DFT results

When Ge on Sb's site in CsSb(PO4)2 (P-3) (in the growth that favours it most) is calculated with r²SCAN with HSE06 band edges (remark: further charges may be stable), the formation energy E_f of the defect with charge 0 for a Fermi level at the top of the valence band is 0.89 eV.

When Sr2ZnPtO6 (#87) is calculated with r²SCAN, the magnon stiffness constant D is 235 meV Å² and the micromagnetic exchange stiffness is 1.5 pJ/m.